r2SCAN+rVV10 run on F-43m GaAs(111)A on R3m InSe(0001), fit 2 finished: work of separation = 0.370 J/m², shortest distance across = 2.99 Å, interface dipole = 0.227 eV
r2SCAN+rVV10 run on I4/mmm TiGa3(001) on P63/mmc WS2(0001) (remark: this method failed a lab check: work of separation) finished: work of separation = 0.819 J/m²